First-principles data

Cs1 Cu1 O1 [No. 63]; DFT (LDA); computed band gap 1.1 eV
Al1 Ga1 In2 N4 [No. 8], ε = +2% along [100], all other strain components zero; BLYP+D3(BJ); computed band gap 0.8 eV
LaLuO3 [P3m1]; HSE06@PBE; computed band gap 6.0 eV; vs experiment: LaLuO3 (perovskite, Pnma): optical gap 5.6 eV
2H-CuGaO2 [P63/mmc]; DFT (r2SCAN); computed band gap 1.3 eV; vs experiment: CuGaO2 (phase not stated): optical gap 3.6 eV (direct absorption edge, at F and L points)
SnSiO4 [Cmmm], +0.5% biaxial strain in the (010) plane; DFT (PBE); computed band gap 2.0 eV
Cd1 Te2 Zn1 [No. 160]; WC; computed band gap 0.5 eV
O4 Ru1 Ti1 [No. 14]; DFT (LDA); computed band gap 0.0 eV
CuPt-ordered InGaAs2, biaxially strained by +2.4% in the (0001) plane; DFT (PBE) (remark: doubtful: the gap is so narrow that the bands may be crossed or inverted); computed band gap 0.1 eV; vs experiment: Ga0.5In0.5As (alloy, F-43m): band gap 0.72 eV (polycrystal, 300 K, direct, n = 5e16 to 2.5e18 cm-3, photoconductivity)
rock-salt lithium chloride, [111] axis strained uniaxially by +2%; GW (G0W0 from LDA); computed band gap 8.9 eV; vs experiment: unstrained LiCl (NaCl structure, Fm-3m): band gap 9.4 eV
orthorhombic SrSnO3 [Pnma]; PBE0@PBE; computed band gap 3.7 eV; vs experiment: optical gap 4.06 eV (perovskite)
H3AlO3 [P212121]; PBE0@PBE; computed band gap 8.4 eV
Cu2 Pd1 Zr1 [No. 123]; DFT (PBEsol); computed band gap 0.0 eV